Calculated properties

HSE06 on r2SCAN geometries predicts that a Zn atom (neighbours O at 1.90, 1.95, 2.03 and 2.30 Å; H at 1.76 Å; nearest metal Ga at 2.90 Å; 1.76 Å from the defect) at interstitial H (charge 0; as H on metal; nearest metals Zn at 1.8 Å, In at 2.7 Å, In at 3.0 Å, Zn at 3.4 Å and Zn at 3.5 Å) in low-density amorphous InGaZnO4 (5.24 g/cm³) (remark: a learned potential made the glass; this form is never the stable one in HSE06) has a s-like net spin within the atom's PAW radius of -0.003 electrons, a p-projected spin density integrated over the atomic PAW sphere of 0.034 electrons and an atomic d spin population ρ_d within the PAW radius of 0.059 electrons.